Formula & Symmetry & System & Theory & Refractive index at 532 nm, if that lies below the direct gap & Birefringence at 532 nm, if that lies below the direct gap \\
\hline
barium indium oxide Ba$_{3}$In$_{2}$O$_{6}$ & I4/mmm, no. 139 & gap: HSE06, wavelength: 532, thickness: 500 & r2SCAN with independent particles and HSE06's gap, at 532 nm & 2.10 & 0.050 \\